Calculated properties

r2SCAN meta-GGA gives Mn substituting for Si at the coincidence interface of Si-terminated NiSi2(111) with O-terminated α-quartz SiO2(0001) (most stable site, one solute atom per 0.88 nm², matched at 7:4 surface cells, rotated by 19.1°, SiO2 strained by 2.4% and 2.4%) (remark: an idealized interface, with no sites tried inside the SiO2; the partner has distorted) a closest Mn-Ni separation at the solute atom of 2.41 Å, a closest Mn-Si separation at the solute atom of 2.52 Å, a Bader charge on the Mn solute atom of 0.76 e, a μ_Hirshfeld(Mn solute) of 3.56 μ_B and an atomic volume of the Mn solute (Voronoi) of 14.1 Å3.